Crystal, Symmetry, Case, Functional, Remark, Result
wurtzite InN, P63mc, "W on In's site, charge +3, no free-carrier scattering, 1e20 defects/cm³, averaged over directions", HSE06 (partly with r²SCAN force constants) + T-matrix and Boltzmann transport, "the same calculation in r2SCAN missed its lab check on dopants that give free carriers; from a small supercell, whose images affect the defect strongly", LTC at room temperature with the defect modelled solely by its mass difference ΔM 89.3 W/(m K)
Si, -, "substitutional W dopant, q = -1, 1 unpaired spin, defect density 1e20 cm⁻³, without phonon-carrier scattering", HSE06 (partly with r²SCAN force constants) + T-matrix and Boltzmann transport, "the same calculation in r2SCAN missed its lab check on dopants that give free carriers; leaves out scattering by the defect's spin or reorientation; from a small supercell, whose images affect the defect strongly; the force constants are rough", LTC at room temperature with the defect modelled solely by its mass difference ΔM 63.3 W/(m K); lattice thermal conductivity at room temperature with defect scattering from force-constant changes only 109 W/(m K)
zinc indium gallium oxide (ZnInGaO4), #160, "N dopant on an O site, ordered cell, site: O, coordination: 3 Ga + 1 Zn, charge: 0, unpaired electrons: 1, defect conc.: 1E+20 cm-3", r²SCAN + T-matrix and Boltzmann transport, "this method missed its lab check; leaves out scattering by the defect's spin or reorientation; the real, disordered material conducts heat much less well", κ_ph(300 K) along c 17.0 W/(m K)
zinc-blende BP, -, "interstitial C, charge-neutral", r²SCAN + T-matrix and Boltzmann transport, this method missed its lab check, phonon thermal conductivity at room temperature and a defect density of 1 × 10¹⁷ cm⁻³ 467 W/(m K); lattice thermal conductivity (LTC) with 1 × 10^18 defects/cm^3 at room temperature 431 W/(m K); 300 K lattice thermal conductivity at a defect density of 1E19 cm-3 306 W/(m K); lattice thermal conductivity at room temperature for a defect concentration of 1 × 10²⁰ cm⁻³ 137 W/(m K)
wurtzite AlN, P63mc, "Si on N's site, charge +1, 2 unpaired electrons, no free-carrier scattering, averaged over directions", r²SCAN + T-matrix and Boltzmann transport, "this method missed its lab check on dopants that give free carriers; the defect's scattering is probably a little low; leaves out scattering by the defect's spin or reorientation; rough, as it's largely extrapolated to long waves", phonon thermal conductivity at room temperature and a defect density of 1 × 10²¹ cm⁻³ 24.9 W/(m K)
β-Si3N4, -, "Pb dopant on a Si site, charge state 0, orientational average", PBEsol (partly with r²SCAN force constants) + T-matrix and Boltzmann transport, "the same calculation in r2SCAN missed its lab check; rough, as it's largely extrapolated to long waves; this method makes the pure crystal's conductivity far too high", phonon thermal conductivity at room temperature and a defect density of 1 × 10²¹ cm⁻³ 12.5 W/(m K)
gallium nitride (GaN), -, "interstitial Fe, defect conc. 1E20/cm3, q = +2, 4 unpaired e⁻, excl. free-carrier scattering", r²SCAN + T-matrix and Boltzmann transport, this method missed its lab check on dopants that give free carriers; the defect's scattering is probably a little low; leaves out scattering by the defect's spin or reorientation, phonon thermal conductivity normal to the c-axis at room temperature 91.2 W/(m K); κ_ph(300 K) along c 89.4 W/(m K)
gallium antimonide (GaSb), -, "S dopant on a Sb site, q = +1, n_def = 1 × 10²⁰ cm⁻³, no scattering by free carriers", r²SCAN + T-matrix and Boltzmann transport, this method missed its lab check on dopants that give free carriers, LTC at room temperature with the defect modelled solely by its mass difference ΔM 28.3 W/(m K)
4H-SiC, -, "Ba dopant on a C site, 4H, C(h) site, charge state +2, 2 unpaired electrons, free-carrier scattering neglected, defect concentration 1×10²⁰ cm⁻³", HSE06 (partly with r²SCAN force constants) + T-matrix and Boltzmann transport, "the same calculation in r2SCAN missed its lab check on dopants that give free carriers; the defect's scattering is probably a little low; leaves out scattering by the defect's spin or reorientation; from a small supercell, whose images affect the defect strongly", phonon thermal conductivity normal to the c-axis at room temperature 139 W/(m K); κ_ph(300 K) along c 125 W/(m K)
indium arsenide (InAs), -, "Pb dopant on an In site, charge state +1, free-carrier scattering neglected", PBEsol (partly with r²SCAN force constants) + T-matrix and Boltzmann transport, the same calculation in r2SCAN missed its lab check on dopants that give free carriers; the defect's scattering is probably a little low; the host's gap nearly or wholly closes in this functional, phonon thermal conductivity at room temperature and a defect density of 1 × 10¹⁷ cm⁻³ 20.8 W/(m K); lattice thermal conductivity (LTC) with 1 × 10^18 defects/cm^3 at room temperature 20.7 W/(m K); 300 K lattice thermal conductivity at a defect density of 1E19 cm-3 19.7 W/(m K); lattice thermal conductivity at room temperature for a defect concentration of 1 × 10²⁰ cm⁻³ 15.0 W/(m K); phonon thermal conductivity at room temperature and a defect density of 1 × 10²¹ cm⁻³ 7.79 W/(m K)
cubic BAs, F-43m, "Na on B's site, charge -2, Na relaxed off the site, like an interstitial beside a vacancy, no free-carrier scattering", r²SCAN + T-matrix and Boltzmann transport, this method missed its lab check on dopants that give free carriers, phonon thermal conductivity at room temperature and a defect density of 1 × 10¹⁷ cm⁻³ 1400 W/(m K); lattice thermal conductivity (LTC) with 1 × 10^18 defects/cm^3 at room temperature 1040 W/(m K); 300 K lattice thermal conductivity at a defect density of 1E19 cm-3 359 W/(m K); lattice thermal conductivity at room temperature for a defect concentration of 1 × 10²⁰ cm⁻³ 96.4 W/(m K)
beta-Ga2O3, -, "Ir dopant on a Ga site, oct. Ga site, uncharged, defect conc. 1E20/cm³, cell edges a > c > b", r²SCAN + T-matrix and Boltzmann transport, this method missed its lab check, "lattice thermal conductivity along the a axis at room temperature 12.9 W/(m K); κ_ph (∥ b, T = 300 K) 20.7 W/(m K); lattice thermal conductivity κ_L along c* at room temperature 16.6 W/(m K)"
rutile GeO2, #136, "interstitial Mg, q = +2, n_def = 1 × 10²⁰ cm⁻³, no scattering by free carriers", r²SCAN + T-matrix and Boltzmann transport, this method missed its lab check on dopants that give free carriers; the defect's scattering is probably a little low, phonon thermal conductivity normal to the c-axis at room temperature 25.9 W/(m K); κ_ph(300 K) along c 49.5 W/(m K)
cubic In2O3, -, "Er dopant on an In site, In site with C2 symmetry, charge state +2, free-carrier scattering neglected, defect concentration 1 × 10²⁰ cm⁻³", HSE06 (partly with r²SCAN force constants) + T-matrix and Boltzmann transport, the same calculation in r2SCAN missed its lab check on dopants that give free carriers; the defect's scattering is probably a little low, lattice thermal conductivity at room temperature with defect scattering from force-constant changes only 11.1 W/(m K)
gallium phosphide (GaP), -, "Cr dopant on a Ga site, defect conc. 1E20/cm3, q = -1, 4 unpaired e⁻, excl. free-carrier scattering", r²SCAN + T-matrix and Boltzmann transport, "this method missed its lab check on dopants that give free carriers; leaves out scattering by the defect's spin or reorientation; rough, as its electronic state depends on the k-points", LTC at room temperature with the defect modelled solely by its mass difference ΔM 95.4 W/(m K)
cubic diamond (C), -, "interstitial Ni, q = +1, 1 unpaired spin, defect density 1e20 cm⁻³, without phonon-carrier scattering", r²SCAN + T-matrix and Boltzmann transport, "this method missed its lab check on dopants that give free carriers; leaves out scattering by the defect's spin or reorientation; may not be converged in the phonon mesh; rough, as its electronic state depends on the k-points; rough, as an atom is too loosely held to be harmonic", "k_L (T = 300 K, boundary scattering length 20 nm) 54.4 W/(m K); k_L (T = 300 K, boundary scattering length 100 nm) 119 W/(m K); k_L (T = 300 K, boundary scattering length 1000 nm) 179 W/(m K)"